Compound & Symmetry & System & Theory & Remark & Result & lab value \\
\hline
Zr3C2N & P-3m1 & - & DFT-LDA & - & volume per atom 12 Å³/atom & - \\
Li2SiF6 & Fm-3m & - & PBE0 & - & calculated E_g (direct) 10.14 eV; mass per unit volume 2.65 g cm⁻³ & Li2SiF6 (hexagonal, P321): density 2.8 g/cm³ \\
Na2Mn(SO4)2 & C2/c & - & r²SCAN+U & - & incompressibility 46 GPa & - \\
triclinic Ag16Cu8OsO4(PO4)7(10-1) slab & P1, No. 1 & - & r2SCAN meta-GGA & may be polar & surface energy per unit area 0.4 J/m2 & - \\
tetragonal vanadium antimonide V2Sb & P4/nmm, No. 129 & - & r2SCAN meta-GGA & the magnetic order is undecided & maximum on-site magnetic moment 1.32 Bohr magnetons; magnetization 0.15 T; unsigned degree of spin polarisation at E_F 2 % & - \\
orthorhombic lanthanum zinc oxide La4Zn3O9 & Pnma, No. 62 & - & r2SCAN meta-GGA & - & volume per atom 14 Å³/atom & - \\
Ti4Sb3 & I-43d & (110) surface & r2SCAN meta-GGA & - & WF 3.6 eV & - \\
rock-salt ZrB & Fm-3m & (100) surface & the study of adsorption in HSE06 (starting from r²SCAN's structures) & - & ΔE_ads(CO) at the HSE06 level -2.725 eV & - \\
monoclinic FeAsO4 & P2_1/c, No. 14 & - & r²SCAN+U & - & incompressibility 82 GPa & - \\
monoclinic Mn6BP & C2, No. 5 & - & r2SCAN meta-GGA & - & formation enthalpy -0.3 eV atom⁻¹ & - \\
chalcopyrite LiInTe2(110) slab & - & - & r2SCAN meta-GGA & - & molecular H2 adsorption energy (DFT, r2SCAN) -0.09 eV & - \\
monoclinic bismuth copper sulfide Bi5Cu4S10 & C2/m, No. 12 & - & r²SCAN+rVV10 & - & elongation of the equilibrium crystal shape 1.06; Wulff shape flatness 1.23; percentage of total facet area from the dominant form in the equilibrium morphology 29 %; ⟨γ⟩_Wulff 0.503 J/m2; formation energy of a 5-nanometer particle -0.292 eV atom⁻¹; sphericity of the Wulff shape 0.91 & - \\
tetragonal Y2FeAl8 intermetallic & P4/mmm, No. 123 & - & r2SCAN meta-GGA & - & shear modulus μ 74 GPa; Young's modulus E 172 GPa & - \\
orthorhombic In(SH)S & Pmn2_1, No. 31 & - & r²SCAN+rVV10 & - & formation enthalpy -0.5 eV atom⁻¹ & - \\
rhombohedral tin telluride Sn3Te4 & R-3m, No. 166 & - & r²SCAN+rVV10 & - & net magnetization 0.0 μB/atom & - \\
monoclinic PbMn15O4F24 & Cm, No. 8 & - & r²SCAN+U & - & incompressibility 102 GPa & - \\